KBiSSe (space group R3m), ordered R3m structure with 50% unlike-atom pairs; GGA-PBEsol; m_h* (harmonic average over directions) 1.456 m_e; energy difference ΔE with respect to the R3m arrangement having 33% dissimilar-atom pairs 0.993 meV per atom
W2MoSe4Te2 (space group P3m1), (0001) plane strained biaxially by +0.75%; TASK (remark: doubtful); m_h* (harmonic average over directions) 1.012 m_e
I2Br (space group C2), +0.5% uniaxial strain along [100]; PBEsol+D3(BJ) (remark: doubtful); m_h* (harmonic average over directions) 0.972 m_e
Cs2SiH6 (space group Fm-3m), uniaxial strain ε = -1% along [001]; MS2 (remark: doubtful); m_h* (harmonic average over directions) 2.211 m_e
K2TaNbO6 (space group Imm2); GGA-PBEsol (remark: doubtful); m_h* (harmonic average over directions) 1.465 m_e
HgZnO2 (space group R-3m); HSE (remark: doubtful); m_h* (harmonic average over directions) 1.196 m_e
MgSc2Te4 (space group Ama2); v2-sregTM; m_h* (harmonic average over directions) 1.538 m_e
ZrSe2O6 (space group P-3m1); SCAN+rVV10; m_h* (harmonic average over directions) 1.965 m_e
α-N (space group Pa-3); r2SCAN+D3(BJ) (remark: doubtful); m_h* (harmonic average over directions) 8.187 m_e
CaGa4O7 (space group C2/c), +1.5% uniaxial strain along [010], other dimensions held; EV93 (remark: doubtful); m_h* (harmonic average over directions) 1.971 m_e
CuC2N3 (space group Cmcm), [001]–[100] shear strain: +3.6%; HSE06+D3(BJ) (remark: doubtful); m_h* (harmonic average over directions) 1.051 m_e
LuInSe2 (space group R-3m); GGA-PBEsol; m_h* (harmonic average over directions) 0.177 m_e; Voigt–Reuss–Hill shear modulus 26.56 GPa; Young's modulus (Voigt–Reuss–Hill average) 66.41 GPa; c11 78.38 GPa; c12 20.09 GPa
C14H24Pb2 (space group C2/m); r2SCAN+D3(BJ) (remark: doubtful); m_h* (harmonic average over directions) 3.354 m_e
Ba2PdSe (space group R-3m); r²SCAN; m_h* (harmonic average over directions) 0.450 m_e; Voigt–Reuss–Hill shear modulus 18.32 GPa; Young's modulus (Voigt–Reuss–Hill average) 46.62 GPa; c11 56.84 GPa; c12 19.78 GPa
C4H10N2O4 (space group Pccn), (010) plane strained biaxially by +2%; HSE06+D3(BJ) (remark: doubtful); m_h* (harmonic average over directions) 3.189 m_e
LiHf2N3 (space group P-3m1); BEEF-vdW; m_h* (harmonic average over directions) 0.785 m_e; Voigt–Reuss–Hill shear modulus 85.35 GPa; Young's modulus (Voigt–Reuss–Hill average) 213.7 GPa; c11 413.8 GPa; c12 106.7 GPa